O-vacancy defect in a-In-Ga-Zn-O of metal composition In:Ga:Zn = 10:1:1 (atomic), sample-averaged value by DD-PBE0 + transition-state theory with r2SCAN prefactors (remark: a learned potential made the glass; not checked against measurements) -> log₁₀ D_eff (cm² s⁻¹) at 100 °C, accounting for trapping in charge state 0, with the Fermi level at the conduction-band minimum -19.9, log₁₀ D_eff (cm² s⁻¹) at 200 °C, accounting for trapping in charge state 0, with the Fermi level at the conduction-band minimum -16.0, log₁₀ D_eff (cm² s⁻¹) at 300 °C, accounting for trapping in charge state 0, with the Fermi level at the conduction-band minimum -13.6, log₁₀ D_eff (cm² s⁻¹) at 400 °C, accounting for trapping in charge state 0, with the Fermi level at the conduction-band minimum -11.8
F/Al(100) at a coverage of 0.8 atoms/nm², recoil ejection of Al from the surface, kick along the outward normal to Al, 8 Al-Al and 1 Al-F bonds to the surface, 1.16 Å below the highest atom, 1.27 nm² cell at 0 K by r2SCAN+rVV10 on r2SCAN geometries (remark: the same calculation in r2SCAN missed its lab check on differences between elements' cohesive energies) -> neutral Al removal energy at frozen geometry 4.66 eV
Mn at the coincidence interface of Mo(110) with N-terminated TiN(111), one solute atom per 0.98 nm², matched at 14:13 surface cells, rotated by 0.8°, TiN strained by 0.2% and -2.7% by r²SCAN (remark: not checked against measurements; an idealized interface, with no sites tried inside the TiN; the fracture surfaces are metastable) -> solute free-surface segregation energy, Mo fracture surface vs bulk Mo substitutional site (negative if favourable) -0.96 eV
monoclinic zirconium(IV) oxide [P2_1/c, No. 14], vanadium substituting for zirconium, M_tot = 2 μ_B at q = -1, M_tot = 3 μ_B at q = -2 by HSE (remark: the host also self-traps holes; such energies were too low in their lab check) -> vertical emission energy for recombination of a valence band hole with the defect in charge state -2 3.43 eV